Calculated properties

BiInLi₂Br₆ (space group R3̄, No. 148)
functional: DFT-r2SCAN
cell volume per atom: 33 Å³ per atom

Ca₃PbO₄ (space group Pm3̄m, No. 221)
functional: SevenNet-l3i5 (machine-learned potential)
remark: without LO-TO splitting
highest-frequency Γ mode without LO–TO splitting: 306 1/cm

TaLaO₄ (space group Cmc2₁, No. 36)
functional: B3LYP
remark: doubtful: it includes the strain energy of another functional's geometry
relative energy vs. the Pbca polymorph: -8.110 meV per atom

Bi₄Mg₄Sr₃BaS₂ (space group Amm2, No. 38)
functional: SevenNet-l3i5 (machine-learned potential)
Voigt–Reuss–Hill shear modulus: 17.67 GPa
Young's modulus E in the Hill approximation: 46.68 GPa
polycrystalline Poisson's ratio ν (Hill average): 0.321
polycrystalline longitudinal elastic wave velocity vl: 3.506 km/s
vt (polycrystal): 1.801 km/s
elastic Debye temperature θD: 192.4 K

NbTe₂ (space group Pa3̄, No. 205)
functional: PET-MAD-S 1.6 (machine-learned potential)
remark: doubtful: it includes the strain energy of another functional's geometry
relative energy vs. the C2/m polymorph: 354.3 meV per atom

Al₂NiRu₄W (space group R3̄m, No. 166)
functional: PBEsol+DMFT
calculated band gap: 0.0 eV

AlB₆As₇ (space group R3, No. 146)
functional: DFT-PBEsol
me*: 0.32 m0

Al₄Cu₃Ru (space group P4/mmm, No. 123)
functional: DFT-HSE06
formation energy: -0.4 eV atom⁻¹

Co₇Cr (space group P4/mmm, No. 123), -3% (001) biaxial strain
functional: DFT-r2SCAN
remark: doubtful
cell volume per atom: 11 Å³ per atom

SnInCu (space group P4/nmm, No. 129)
functional: DFT-PBEsol
cell volume per atom: 21 Å³ per atom

Ir₂CrTe₄ (space group C2/m, No. 12)
functional: v2-sregTM
net spin moment: 0.6 Bohr magnetons per atom

AgTi₂Zr₂ (space group Cmmm, No. 65)
functional: optB88-vdW
remark: doubtful: it includes the strain energy of another functional's geometry
formation energy: 0.0 eV atom⁻¹

OsCsF₆ (space group R3̄m, No. 166), uniaxial strain ε = +0.5% along [11̄00]
functional: DD-RSH-CAM
net spin moment: 0.4 Bohr magnetons per atom

CdHg2ZnTe4 (space group I-4)
functional: DFT-r2SCAN
formation energy: -0.4 eV atom⁻¹

NbTa₂HfC₃ (space group R3m, No. 160)
functional: SevenNet-l3i5 (machine-learned potential)
lowest ω_opt(Γ) (< 0 if imaginary): 79.72 1/cm

Pt₅W (space group P6̄2m, No. 189)
functional: DFT-PBEsol
cell volume per atom: 15 Å³ per atom

PtNiMg₄S₈ (space group C2/m, No. 12), uniaxial strain ε = -1.6% along [100]
functional: DFT-r2SCAN
maximum distance from S to its first-shell neighbors: 2.570 Å
avg. transverse strain εT: 0.571 %

InSc₂N (space group R3̄m, No. 166)
functional: SevenNet-0 (machine-learned potential)
bulk elastic modulus: 135 GPa

Ni3AlS4 (space group I-42m)
functional: DFT-r2SCAN
D_calc: 4.160 g/cm3
avg. NN distance rNN: 2.195 Å
unit-cell edge length a: 5.081 Å
cell parameter along the c axis: 10.24 Å
mean distance between the nickel site and the 4 closest atoms: 2.183 Å

C6H10Cl4N4Ni (space group P-1)
functional: HISS
calculated band gap: 4.7 eV

Fe₂MgB₂ (space group I4/mmm, No. 139)
functional: DFT-PBEsol
unit-cell edge length a: 3.365 Å
cell parameter along the c axis: 8.629 Å
D_calc: 5.358 g/cm3
avg. NN distance rNN: 2.075 Å

orthorhombic perovskite ScYO₃, uniaxial strain ε = +1.5% along [100]
functional: DFT-r2SCAN
unit-cell edge length a: 5.810 Å
unit-cell edge length b: 7.878 Å
cell parameter along the c axis: 5.409 Å
D_calc: 4.879 g/cm3
avg. NN distance rNN: 2.123 Å
distance from scandium to the closest atom in its first coordination shell: 2.091 Å
experiment: unstrained ScYO3 (perovskite, Pnma): density 4.931 g/cm³ (from unit-cell volume)

AlPtMn₆ (space group Pm3̄, No. 200)
functional: DFT-r2SCAN
elastic stiffness c44: 46.63 GPa
highest spin moment of any atom: 3.754 Bohr magnetons
polycrystalline Poisson's ratio ν (Hill average): 0.253
polycrystalline longitudinal elastic wave velocity vl: 4.870 km/s
vt (polycrystal): 2.802 km/s
elastic Debye temperature θD: 374.0 K

NbSiSe (space group P4/nmm, No. 129), +0.8% (001) biaxial strain
functional: r²SCAN+D3(BJ)
cell volume per atom: 18 Å³ per atom

Co₅Rh₄ (space group I4/mmm, No. 139)
functional: PET-OMat-S (machine-learned potential)
elastic stiffness c44: 146.5 GPa
polycrystalline Poisson's ratio ν (Hill average): 0.114
polycrystalline longitudinal elastic wave velocity vl: 4.769 km/s
vt (polycrystal): 3.147 km/s
elastic Debye temperature θD: 443.6 K

LaCo12 (space group I4/mmm)
functional: DFT-HSE06
density of electronic states g(E) within roughly 0.4 eV on either side of the Fermi level: 0.340 states/eV per atom
spin polarization around the Fermi energy: -22.57 %
highest spin moment of any atom: 2.058 Bohr magnetons

Sr₄Ga₂Ge₂BiAs (space group Pm, No. 6)
functional: DFT-r2SCAN
remark: doubtful: it includes the strain energy of another functional's geometry
formation energy: -0.7 eV atom⁻¹

CuLaO₃ (space group Pm3̄m, No. 221)
functional: MS-PBEl
formation energy: -2.0 eV atom⁻¹

Co₂TaB₄ (space group Immm, No. 71)
functional: DFT-HSE06
calculated band gap: 0.0 eV

Pt₅Co₃ (space group P4/mmm, No. 123)
functional: MACE-MPA-0 (machine-learned potential)
remark: without LO-TO splitting
highest-frequency Γ mode without LO–TO splitting: 222 1/cm

Cd₂AgCu₃Si₂O₄Te₄ (space group C2, No. 5)
functional: DFT-r2SCAN
calculated band gap: 0.8 eV

Sn₂Cd₂MgSe₅ (space group R3̄m, No. 166), R3̄m chemical order, 20% hetero-pairs
functional: optPBE-vdW
density of electronic states g(E) within roughly 0.4 eV on either side of the Fermi level: 0.077 states/eV per atom